First-principles data

formula	symmetry	case	method	remark	result
two-atom system of uncharged C and Zr in free space	-	lowest state found, impact parameter b = 0, vs. E_cm	scalar-relativistic MP2	not checked against measurements	r_min at 3000 eV 0.2515 angstrom
initially bare Si0.5Ge0.5(100), with buckled dimers (p(2×2)), after adsorbing 8.2 Br per nm²	-	reaction HBr(g) → Br(surface) + 1/2 H2(g), A = 1.23 nm² per surface cell	r2SCAN+rVV10	this method missed its lab check on metals; a rebuilt layer, which a real surface needn't reach; one random arrangement of the alloy	ΔE_r averaged over coverage from 0 to this value -1.38 eV
entrance-channel complex of the gas-phase Al(CH₃)₃ + SiH₃NHSiH₃ → Al(N(SiH₃)₂)(CH₃)₂ + CH₄ reaction	-	singlet; second reactant: a molecular model of an imide bridge; surface modeled: silicon nitride	ωB97X-D3(BJ)	-	r(Al–C) of the scissile bond 1.98 angstrom; Mayer bond order of the Al–C bond broken in the reaction 1.05; r(H–N) of the scissile bond 1.02 angstrom; Mayer bond order of the H–N bond broken in the reaction 0.88; Al-N bond distance (bond that forms during the reaction) 2.09 angstrom; Mayer bond order of the new Al–N bond made by the reaction 0.42
brookite TiO₂ with 3 Ti replaced by Ce in a cell of 8 formula units	-	space group P1, single quasi-random configuration, relaxed stress-free cell	r2SCAN+rVV10	not checked against measurements; the brookite cell is partly reconstructed; the brookite cell's phonons weren't tested	smallest unit-cell parameter 5.331 angstrom; intermediate lattice parameter 5.488 angstrom; largest unit cell length 9.728 angstrom; volume per formula unit 35.52 Å^3; Δr_max from ideal atomic positions 1.36 angstrom
Cu substituting for one Si atom at a depth of 5.3 Å in Si-terminated ZrSi₂(021)	-	axes c < a < b	rev-vdW-DF2	-	h_Cu above the clean-surface top atomic plane -5.33 angstrom; Cu offset from the lattice site 0.04 angstrom; nearest-neighbor Cu–Si distance 2.53 angstrom; nearest-neighbor Cu–Zr distance 2.85 angstrom; Bader net atomic charge Q(Cu) -0.37 e; largest host-lattice atomic displacement u_max 0.11 angstrom
tetragonal hafnium orthosilicate (HfSiO₄)	I4₁/amd, no. 141	Hᵢ-N_O, charge +2, C1 symmetry, local vibrational mode: the highest of 4, mainly a stretch of N-H	RPBE at r2SCAN's lattice	-	wave number within the harmonic approximation 3214 cm⁻¹
gaseous InH2Br	-	name: bromodihydridoindium	ωB97M-V//ωB97X-D3(BJ)	-	Br(4p) character of the hole left by vertical ionisation 85 %; H(1s) character of the hole left by vertical ionisation 13 %; r_rms of the orbital vacated on vertical ionisation 1.7 angstrom
gas-phase reaction Mo(NtBu)2(NMe2)2 + HF → Mo(NtBu)2F(NMe2) + HNMe2	-	-	ωB97M-V//PBE0-D3(BJ)	not checked against measurements; the reactants first form a complex; the barrier from the reactants' complex may be much higher	one-step enthalpic barrier at 298 K, measured from the isolated reactants -24.6 kJ/mol; one-step Gibbs activation energy at 298 K and 1 bar with respect to the free reactants 21 kJ/mol; one-step Gibbs activation energy at 500 K and 1 bar with respect to the free reactants 52 kJ/mol; one-step Gibbs activation energy at 700 K and 1 bar with respect to the free reactants 83 kJ/mol